First-principles data

With r2SCAN, we obtain for Ti on Hf's site next to Zr on Hf's site in monoclinic HfO2 (P21/c) (charge 0) (remark: such values missed their lab check, which had only other elements) an initial-state Hf 4f binding-energy shift from the perfect crystal (one atom 2.7 Å from the defect's centre) of 0.03 eV, an initial-state Hf 4f binding-energy shift from the perfect crystal (one atom 3.9 Å from the defect's centre) of -0.07 eV and an initial-state Hf 4f binding-energy shift from the perfect crystal (one atom 4.1 Å from the defect's centre) of 0.11 eV.